Calculated properties

1. alpha-aluminum(III) oxide, Zr_Al–Zr_Al center, charge -2, atom: Zr with 6 O at 2.11 to 2.27 Å and 1 Zr at 2.49 Å, part of the defect: DFT (r2SCAN) ground-state partial charge on zirconium from Bader analysis 1.52 e
2. OH-terminated m-ZrO₂(001) (7.5 bridging OH nm⁻²), surface Zr atom (bonded to 6 O, and to O of the adsorbate; 1.0 Å below the adsorbate-free surface's top heavy atom) beside the adsorbed product of the step O-H* + AlMe2(OiPr) → O-AlMe(OiPr)* + CH4, coverage = 0.93/nm2: r²SCAN on r²SCAN+rVV10 geometries (remark: the product may have lower forms) Bader effective charge of zirconium in the ground state 2.67 e, Bader charge of Zr with the core hole (hole charge included) 2.72 e
3. tungsten silicide (WSi₂) [I4/mmm], vacancy-assisted Zr migration, substitutional on the W site, paired with V_W: DFT (r2SCAN) Bader atomic charge of zirconium in the transition-state configuration 1.17 e, magnetic moment of Zr at the transition state 0 Bohr magnetons, saddle-point relaxation volume 14.3 Å^3, d_min(Zr-Si) at the TS 2.60 Å, d_min(Zr-W) at the TS 3.17 Å
4. excess Zr atom in non-crystalline W₂C, largest-void insertion with ionic relaxation, mean of the per-site values: DFT (r2SCAN) (remark: a learned potential made the glass) Bader charge of Zr at its equilibrium site 1.59 e, V_Bader(Zr) at the energy minimum 12.2 Å^3, Zr magnetic moment at the energy minimum 0 Bohr magnetons, equilibrium distance between Zr and the closest atom 2.21 Å
5. hexagonal lanthanum sesquioxide [P-3m1], Zr_La–V_La center, charge -2, atom: Zr with 5 O at 2.00 to 2.17 Å, part of the defect: DFT (r2SCAN) ground-state partial charge on zirconium from Bader analysis 2.53 e
6. hafnium diboride (HfB₂) [P6/mmm], vacancy-assisted Zr migration, substitutional on the Hf site, paired with V_Hf: DFT (r2SCAN) zirconium Bader net charge in the minimum-energy state 1.65 e, μ(Zr) in the lowest-energy state 0 Bohr magnetons, relaxation volume in the lowest-energy state -1.9 Å^3, shortest Zr–B interatomic distance in the most stable configuration 2.52 Å, shortest Zr–Hf interatomic distance in the most stable configuration 3.14 Å
7. zircon (ZrSiO₄), V_O–V_Zr center, charge 0, atom: Zr with 7 O at 1.97 to 2.24 Å, 3.7 Å from the defect: DFT (r2SCAN) ground-state partial charge on zirconium from Bader analysis 2.73 e, Zr Bader charge variation ΔQ with respect to the perfect lattice -0.02 e
8. bare β-Ga2O3(010), Zr atom (in Cl3Zr; bonded to 3 Cl, and to 3 O of the surface) of reacted ZrCl4 (split into Cl3Zr (on Ga and O) and Cl (on Ga)), coverage 0.73 per nm²: r²SCAN on r²SCAN+rVV10 geometries (remark: the surface is metastable, as it has a lower form; other products may be lower) Bader effective charge of zirconium in the ground state 2.51 e, Bader charge of Zr with the core hole (hole charge included) 2.49 e, extra electrons in the adsorbate's Bader volumes with the core hole relative to the ground state (overestimate of charge transfer) 0.58
9. clean Cu(111), Zr atom (bonded to 3 N and 5 C) of intact adsorbed ZrCp(NMe2)3, coverage = 0.67/nm2: r²SCAN on r²SCAN+rVV10 geometries Bader effective charge of zirconium in the ground state 2.21 e, Bader charge of Zr with the core hole (hole charge included) 1.92 e, extra electrons in the adsorbate's Bader volumes with the core hole relative to the ground state (overestimate of charge transfer) 0.93
10. ordered Hf₀.₅Zr₀.₅O₂ [Pc], Ta_Hf–Hᵢ center, polar orthorhombic, layer-by-layer Hf/Zr ordering on (001), defect charge 0: DFT (r2SCAN) Bader atomic charge at a single Zr site (distance to defect centre: 3.1 Å) 2.67 e, ⟨q_Bader⟩ over 2 O atoms at 3.3 Å from the defect centre -1.34 e, Bader atomic charge at a single O site (distance to defect centre: 3.5 Å) -1.32 e, Bader atomic charge at a single Hf site (distance to defect centre: 3.7 Å) 2.65 e, Bader atomic charge at a single Hf site (distance to defect centre: 5.4 Å) 2.67 e
11. hydroxylated α-cristobalite SiO₂(101) (single silanols, 4.9 OH/nm²), Zr atom (in C12H29O4Zr; bonded to 4 O, and to 2 O of the surface) of reacted Zr(OiPr)4 (turned into C12H29O4Zr (with H from the slab, on O)), coverage = 0.61/nm2: r²SCAN on r²SCAN+rVV10 geometries (remark: other products may be lower) Bader effective charge of zirconium in the ground state 2.65 e, Bader charge of Zr with the core hole (hole charge included) 2.70 e, extra electrons in the adsorbate's Bader volumes with the core hole relative to the ground state (overestimate of charge transfer) 0.20